Calculated properties

r²SCAN gives monoclinic Dy1 Nb1 O6 Sr2 (#14) a wavenumber ν̃ of the most intense IR line of 499 cm⁻¹, an integrated intensity of the strongest infrared absorption band of 1318 km/mol, a total IR intensity of 12265 km/mol and a highest polar LO phonon frequency of 703 cm⁻¹.
HSE predicts that electrons in CsPrS2 (R-3m) has a Seebeck coefficient S at T = 900 K and doping concentration 1e+18 cm⁻³ of -663 uV/K, a Seebeck coefficient S at T = 900 K and doping concentration 1e+19 cm⁻³ of -465 uV/K, a Seebeck coefficient S at T = 900 K and doping concentration 1e+20 cm⁻³ of -271 uV/K and a Seebeck coefficient S at T = 900 K and doping concentration 1e+21 cm⁻³ of -105 uV/K.
HSE gives Ca2AlF7 (Pnma) an electronic contribution to the dielectric constant of 2.01, a refraction index of 1.42, an optical anisotropy Δn of 0.017, a reflectivity below the band gap of 0.030 and an α_el of 7.65 Å³ per formula unit.
r2SCAN with spin–orbit coupling predicts that orthorhombic Ba1 Te2 (#62) (remark: The undoped crystal's own electrons and holes change the coefficient by 10 μV/K or more up to 10¹⁸ per cm³ at 600 K and up to 10¹⁹ at 900 K, and the second set's often at heavier doping and lower temperature too. Those values, of which some even have their sign reversed, hang on the gap, and on giving electrons and holes the same relaxation time. r2SCAN usually makes a gap too narrow. HSE06 gives these bands a gap of 0.76 eV) has an intrinsic S_cc(300 K) of 807 uV/K, an intrinsic S_cc(600 K) of 528 uV/K and an intrinsic S_cc(900 K) of 384 uV/K.